First-principles data

| Compound | Symmetry | System | Method | Result |
|---|---|---|---|---|
| CoAu2Cu | C2/m | at 3 gigapascals | DFT-PBEsol | average DOS within approximately ±0.2 eV of the Fermi level 1.004 states/eV per atom; near-EF spin polarization -71.93 %; largest on-site spin moment 1.687 μ_B |
| W2N | P4_2/mnm | - | DFT-PBE | average DOS within approximately ±0.2 eV of the Fermi level 0.621 states/eV per atom |